Simulation summary

CaGa2As2O7 (R32)
functional: DFT-r2SCAN
hole effective mass in the ab plane: 4.5 m_e
m_h* along c: 2.9 m_e

La11Ni4Ag9 (Cmmm)
functional: DFT-r2SCAN
ρλ figure of merit along the worst transport axis: 32.7 ×10⁻¹⁶ Ω m²

Ta2Co2InSb (I-42d)
functional: r²SCAN with spin–orbit coupling
spin-orbit-induced spin splitting in the valence band: 0.00 meV
conduction-band spin splitting: 0.00 meV

Ti6MoFe5 (Immm)
functional: DFT-r2SCAN
volume magnetization μ_0M: 0.16 T
degree of spin polarisation at the Fermi energy: -26 %

Cs3Sb2I6Br3 (P-3m1)
functional: r²SCAN+rVV10
electric field gradient V_zz at Sb: -3.50 ×10²¹ V/m²
EFG asymmetry (Sb): 0.00
abs(C_Q) for Sb: 46.0 MHz
maximum antimony nuclear quadrupole resonance (NQR) frequency: 13.8 MHz
electric field gradient V_zz at I: 51.2 ×10²¹ V/m²
EFG asymmetry (I): 0.01

CsTlNiBr6 (P312)
functional: r²SCAN+U+rVV10
mean Bader effective charge Q_B of Cs: 0.87 e
mean Bader effective charge Q_B of Tl: 1.17 e
mean Bader effective charge Q_B of Ni: 1.04 e
mean Bader effective charge Q_B of Br: -0.51 e

Y3Rh8Cu (R3m)
functional: DFT-r2SCAN
Bader volume averaged over Y sites: 14.3 Å3
Bader volume averaged over Rh sites: 18.3 Å3
Bader volume averaged over Cu sites: 14.8 Å3

CsGdS2 (R-3m), 155Gd Mössbauer parameters
functional: r²SCAN+rVV10
δ(Gd) relative to the SmPd3 source: 0.51 mm/s
Gd Mössbauer quadrupole coupling constant e²qQ: 2.42 mm/s
electric field gradient V_zz at Gd: 5.50 ×10²¹ V/m²
EFG asymmetry (Gd): 0.01